luzonite-type In3GaAs4 (space group P-43m), calculated at 600 K by r²SCAN+rVV10 → cubic forces at classical thermal displacements percent of harmonic 25, four phonon percent of heat carrying phonons scattering 25, tunnelling percent of conductivity 2
tetragonal BiAl2S4 (space group P4/nnc), calculated at 300 K by r2SCAN → cubic forces at classical thermal displacements percent of harmonic 17, four phonon percent of heat carrying phonons scattering 7, tunnelling percent of conductivity 5
monoclinic Cs3Ba2USe6 (space group C2/m), calculated at 300 K by r²SCAN+rVV10 → cubic forces at classical thermal displacements percent of harmonic 22, four phonon percent of heat carrying phonons scattering 14, tunnelling percent of conductivity 10
KPtIO6 (space group P312), at 600 K by r2SCAN → cubic forces at classical thermal displacements percent of harmonic 18, four phonon percent of heat carrying phonons scattering 17, tunnelling percent of conductivity 5
tetragonal BaSrTe4 (space group P4/nbm), calculated at 300 K by r²SCAN+rVV10 → cubic forces at classical thermal displacements percent of harmonic 23, four phonon percent of heat carrying phonons scattering 8, tunnelling percent of conductivity 9
monoclinic La4CuO7 (space group C2/m), calculated at 600 K by r2SCAN → cubic forces at classical thermal displacements percent of harmonic 21, four phonon percent of heat carrying phonons scattering 18, tunnelling percent of conductivity 27
rhombohedral ScSbSe3 (space group R3m), calculated at 600 K by r²SCAN+rVV10 → cubic forces at classical thermal displacements percent of harmonic 26, four phonon percent of heat carrying phonons scattering 11, tunnelling percent of conductivity 12
rhombohedral Cs4CdNi3F12 (space group R-3m), calculated at 300 K by r²SCAN+U → cubic forces at classical thermal displacements percent of harmonic 26, four phonon percent of heat carrying phonons scattering 10, tunnelling percent of conductivity 18
rhombohedral CaZr(BO3)2 (space group R-3), calculated at 600 K by r2SCAN → cubic forces at classical thermal displacements percent of harmonic 20, four phonon percent of heat carrying phonons scattering 12, tunnelling percent of conductivity 14
BaAl2SnS6 (space group C2/c), at 600 K by r²SCAN+rVV10 → cubic forces at classical thermal displacements percent of harmonic 26, four phonon percent of heat carrying phonons scattering 13, tunnelling percent of conductivity 24
monoclinic NdHo3S6 (space group P2_1/m), calculated at 600 K by r2SCAN → cubic forces at classical thermal displacements percent of harmonic 24, four phonon percent of heat carrying phonons scattering 8, tunnelling percent of conductivity 15
trigonal SrGeWO6 (space group P312), calculated at 300 K by r2SCAN → cubic forces at classical thermal displacements percent of harmonic 14, four phonon percent of heat carrying phonons scattering 6, tunnelling percent of conductivity 6